First-principles data

We ran DFT (PBEsol) on Al2Cr2V3 (#166) (remark: without LO-TO splitting) and found that its highest phonon wavenumber at q = 0 (without LO–TO splitting) is 377 cm⁻¹.
We ran HISS on the (010) surface of In3GaN2As2 (Cm) (5.7 Å film) and found that its EA is 4.18 eV.
When I substituting for Se (site 2 of 3) in Pb7S4Se3 (P1) (1 in 6) is calculated with DFT (LDA), the theoretical E_gap (HOMO-LUMO) is 0.000 eV.
We ran DFT (r2SCAN) on Cu2HgSnTe4 (Fmm2) and found that its mean atomic volume is 30.3 Å^3/atom.
We ran r²SCAN+SOC on wurtzite manganese monoselenide (remark: not the ground state) and found that its net magnetization is 2.50 μB/atom.
When Ga3PtZr4 (#123) is calculated with hybrid DFT (HSE06), the mean atomic volume is 18.4 Å^3/atom.
When Sn3Pd2IrLa3 (#189) is calculated with DFT (r2SCAN), the ΔEf is -0.98 eV/atom.
When TaNbIrAl3 (P63mc) is calculated with DFT (PBEsol), the density of states within about 0.4 eV of the Fermi energy is 0.529 states/eV per atom and the energy relative to the composition-weighted average of Ta2IrAl3 and Nb2IrAl3 in their P63/mmc forms is 1.468 meV/atom.
When the (010) surface of thallous triiodide (#62) (slab thickness = 9.3 Å) is calculated with hybrid DFT (HSE06), the surface formation energy is 0.03 J/m^2.
We ran DFT (r2SCAN) on the neutral Se vacancy (VSe) (4-fold site) in BiBaSe3 (#2) (30 atoms per supercell) and found that its avg. 1NN radial relaxation around the defect (+ outward, − inward) is -1.164 angstrom and its greatest distance moved by any host atom is 1.164 angstrom.
We ran hybrid DFT (HSE06) on CdK2CsF5 (#71) and found that its unit-cell parameter a is 4.400 angstrom, its lattice parameter b is 6.500 angstrom, its lattice parameter c is 12.58 angstrom, its density ρ is 3.864 g/cm³, its ⟨dNN⟩ is 2.424 angstrom and its min. internuclear distance is 2.200 angstrom.
We ran optB88-vdW on germanium(II) telluride (#69) and found that its density of states within about 0.4 eV of the Fermi energy is 0.279 states/eV per atom.
When Mg8N4H3F (#166) is calculated with hybrid DFT (HSE06), the strong-absorption onset (α = 10 μm⁻¹) is 4.191 eV, the R at 589 nm is 12.70 %, the refractive index n (λ = 589 nm) is 2.107, the imaginary refractive index (589 nm) is 0.008, the refractive index n (λ = 193 nm) is 2.293 and the imaginary refractive index (193 nm) is 1.168.
When neutral Pd on the Ca site (PdCa) (16-fold site) in Ag2Pd7Ca3 (#12) (36-atom supercell, referenced to the pure elements) is calculated with hybrid DFT (HSE06) (remark: doubtful: it includes the strain energy of another functional's geometry), the defect formation energy is 2.27 eV.
We ran DFT (PBEsol) on CaMg2P2O8 (P-3) and found that its Hill-averaged shear modulus GH is 30.46 GPa, its polycrystalline Young's modulus (Hill) is 81.82 GPa, its elastic modulus C11 is 135.6 GPa, its elastic modulus C12 is 60.76 GPa and its elastic modulus C13 is 65.94 GPa.
We ran DFT (PBEsol) on a neutral Si vacancy (site 4 of 4) in Si2CGe (Pmc21) (32-atom cell, from the pure elements) and found that its defect formation energy is 1.50 eV.